DFT results

compound & space group & system & theory & remark & result \\
\hline
InAsS & P21/m & uniaxial strain ε = +1.6% along [100] & DFT-LDA & - & strain energy 1.076 meV/atom; uniaxial normal stress (compression negative) 1.091 GPa \\
chalcopyrite zinc germanium diphosphide & - & +3.38% [100]/[001] shear strain & PBEsol+D3(BJ) & - & strain energy 5.124 meV/atom; shear component of the stress tensor 2.156 GPa \\
AlSb (aluminium antimonide) & P63/mmc & +2% equibiaxial strain in (0001), other strain components zero & GGA-PBEsol & doubtful & strain energy 8.032 meV/atom \\
zinc-blende cadmium(II) telluride & - & uniaxial strain ε = -0.8% along [110] & MACE-MPA-0 (machine-learned potential) & - & strain energy 0.246 meV/atom; uniaxial normal stress (compression negative) -0.267 GPa \\
SnB2TiO6 & R-3 & (11-20) in-plane biaxial strain of +0.8% & MACE-MPA-0 (machine-learned potential) & - & strain energy 0.904 meV/atom; average in-plane stress (tensile positive) 1.568 GPa \\
Mg2SeTe & R-3m & +0.5% uniaxial strain along [1-100] & r²SCAN & - & strain energy 0.167 meV/atom; uniaxial normal stress (compression negative) 0.472 GPa \\
Al2In3P4Sb & R3m & (0001) in-plane biaxial strain of +3% & r²SCAN & - & strain energy 19.00 meV/atom; average in-plane stress (tensile positive) 3.845 GPa \\
AlN & F-43m & +3% biaxial strain in the (001) plane, other dimensions held & GGA-PBEsol & - & strain energy 24.44 meV/atom; average in-plane stress (tensile positive) 11.89 GPa \\
Tl2PdHgCl6 & C2/m & +3% shear strain between [001] and [010] & GGA-PBEsol & - & strain energy 0.583 meV/atom; shear component of the stress tensor 0.224 GPa \\
2H-gallium monoarsenide & - & (11-20) in-plane biaxial strain of -0.5% & DFT-LDA & - & strain energy 0.589 meV/atom; average in-plane stress (tensile positive) -0.809 GPa \\
K2NiF4-type dibarium stannate & - & +3% [001]/[100] shear strain & DFT-LDA & - & strain energy 2.141 meV/atom; shear component of the stress tensor 1.426 GPa \\
TeS2 & P-3m1 & -3% biaxial strain in the (0001) plane & r2SCAN+D3(BJ) & - & strain energy 18.09 meV/atom; average in-plane stress (tensile positive) -4.103 GPa \\
SnCdLi2S4 & I-42m & +3% equibiaxial strain in (001), other strain components zero & PBEsol+D3(BJ) & - & strain energy 12.02 meV/atom; average in-plane stress (tensile positive) 2.904 GPa \\
AlGa2N3 & I-4m2 & (110) in-plane biaxial strain of -2.25% & MS2 & - & strain energy 10.62 meV/atom; average in-plane stress (tensile positive) -6.492 GPa \\
Zn4OTe3 & P-43m & (001) in-plane biaxial strain of +1.5% & PET-OMAD-S (machine-learned potential) & - & strain energy 2.530 meV/atom; average in-plane stress (tensile positive) 1.141 GPa \\
SrCr2C2 & I4/mmm & -1% biaxial strain in the (001) plane & HSE & doubtful & strain energy 2.725 meV/atom; average in-plane stress (tensile positive) -3.003 GPa \\